DFT results

## Rh2S6Sr (space group P-31m, #162)
BLYP results
remark: doubtful: it includes the strain energy of another functional's geometry
ΔEf: -0.5 eV atom⁻¹